MgNiTi4O8 (F-43m) / PBE (remark: doubtful: it includes the strain energy of another functional's geometry) / formation energy: -2.56 eV/atom